Calculated properties

Compound  Space group  Case  Functional  Calculated energy band gap [eV]
TaWRu₃Co₃  P4mm  biaxially strained by +0.75% in the (001) plane  optB88-vdW  0.00
YAlO₃  C2/m  -  PBE0@PBE  6.53
B6N5P  Cm  -0.8% biaxial strain in the (001) plane  LDA  0.00
LiCu₄PAs₂  P4/mmm  -  revTPSS  0.00